First-principles data

compound  symmetry  case  experimental value  functional  result
Nb$_3$Fe$_3$H  Fd$\bar{3}$m, #227  double counting: fixed, bands: pbesol, kelvin: 600  -  PBEsol+DMFT at 600 K with a fixed double counting, paramagnetic  DMFT bandgap E$_g$ in the PM phase 0.0 eV; DMFT quasiparticle mass enhancement m*/m$_b$ 1.70; DMFT Sommerfeld coefficient per mole of formula units 39.7 mJ/(mol K²); largest long-lived local moment along one axis in paramagnetic DMFT 0.79 μB; largest DMFT instantaneous local moment m$_{inst}$ along the spin quantisation axis 1.98 μB
V$_3$W$_5$Cu$_2$  P4/nmm, #129  -  -  DFT-r2SCAN  E$_f$ -0.1 eV per atom
Co$_2$BPSe$_6$  P$\bar{1}$, #2  -  -  r2SCAN+rVV10  magnetic moment 0.0 μ_B/atom
Ir4Ge3  Pnma  -  -  DFT-r2SCAN  magnetic moment 0.0 μ_B/atom
Ba$_3$TeS$_2$  Pnma, #62  -  -  DFT-r2SCAN  E$_f$ -2.3 eV per atom
Fe$_2$Pd$_3$CuAl$_6$  P4/mmm, #123  double counting: fixed, bands: pbesol, kelvin: 600  -  PBEsol+DMFT at 600 K with a fixed double counting, paramagnetic  DMFT bandgap E$_g$ in the PM phase 0.0 eV; DMFT quasiparticle mass enhancement m*/m$_b$ 2.20; DMFT Sommerfeld coefficient per mole of formula units 38.0 mJ/(mol K²); largest long-lived local moment along one axis in paramagnetic DMFT 0.93 μB; largest DMFT instantaneous local moment m$_{inst}$ along the spin quantisation axis 1.83 μB
SrGePN$_3$  C2, #5  -  -  DFT-r2SCAN  magnetic moment 0.0 μ_B/atom
NbMo$_2$N$_3$  Pmn2$_1$, #31  compare: mixture  -  DFT-PBEsol  volume V from the PBE functional revised for solids (PBEsol) 10.12 Å^3/atom; E$_{form}$ at the PBEsol level -0.825 eV per atom
InHfSbS$_5$  P2$_1$/m, #11  -  -  r2SCAN+rVV10  crystal density 5.05 g cm⁻³; cohesive energy of the solid 4.44 eV per atom
KCrTeSe  F$\bar{4}$3m, #216  -  -  r2SCAN+rVV10  crystal density 4.83 g cm⁻³; energy above the lowest-energy combination of other phases 82 meV atom⁻¹; cohesive energy of the solid 3.36 eV per atom
BiGaZrO5  P21/c  -  -  r2SCAN+rVV10  E$_f$ -2.5 eV per atom
MnCoNi$_2$Ge$_2$  Pmma, #51  -  -  DFT-r2SCAN  magnetic moment 0.0 μ_B/atom
LaMg$_3$AlN$_4$  I4$_1$/a, #88  without spin polarization  -  DFT-r2SCAN  crystal density 4.23 g cm⁻³; cohesive energy of the solid 4.73 eV per atom
As2Se3  Pnma  -  As2Se3 (phase not stated): smallest direct gap 2.0 eV (single crystal, 300 K, optical absorption)  DFT-HSE06  calculated direct band gap 1.38 eV
La$_4$Fe$_3$Ru  R$\bar{3}$m, #166  -  -  DFT-r2SCAN  magnetic moment 0.0 μ_B/atom
ZrTaV$_2$Se$_6$  P6$_3$, #173  -  -  r2SCAN+rVV10  magnetic moment 0.0 μ_B/atom
Nb$_2$SeS$_2$  C2, #5  -  -  r2SCAN+rVV10  volume 19 Å^3/atom
BaCuTiTe$_3$  Cmcm, #63  double counting: fixed, bands: r2scan, kelvin: 600  -  r2SCAN+DMFT at 600 K with a fixed double counting, paramagnetic  DMFT bandgap E$_g$ in the PM phase 0.0 eV; largest long-lived local moment along one axis in paramagnetic DMFT 1.03 μB; largest DMFT instantaneous local moment m$_{inst}$ along the spin quantisation axis 1.62 μB
FePd$_5$Si$_3$  Amm2, #38  -  -  DFT-r2SCAN  volume 14 Å^3/atom
C$_4$N$_5$S$_3$  P$\bar{1}$, #2  -  -  r2SCAN+rVV10  E$_f$ 0.3 eV per atom
ZnSnSiO$_5$  Cmme, #67  -  -  r2SCAN+rVV10  crystal density 5.14 g cm⁻³; energy above the lowest-energy combination of other phases 176 meV atom⁻¹; cohesive energy of the solid 5.16 eV per atom
Fe$_5$AsN$_4$  I$\bar{4}$m2, #119  -  -  r2SCAN+rVV10  highest magnetic moment on any atom 3.14 μB; μ_0M_s 0.00 T; absolute value of the spin polarization at E$_F$ 0.00 %
Y$_2$ScZrO$_5$N  P$\bar{6}$m2, #187  -  -  DFT-HSE06  calculated direct band gap 3.33 eV
Zn3FeO4  Cm  -  -  r2SCAN+U  E$_f$ -1.6 eV per atom